Simulation summary

TiGeO$_4$ (space group Cmmm), $\mathrm{N_{O}}$ (next to 2 Ge and 1 Ti), 25% N; TASK; net spin moment of the cell: 1 μB; largest spin moment on one atom: 0.363 μB
anatase-type ZrO$_2$ (110), 5.7 Å film; DFT-PBEsol; electron affinity: 2.78 eV [measured: ZrO2 (phase not stated): electron affinity = 2.4 eV]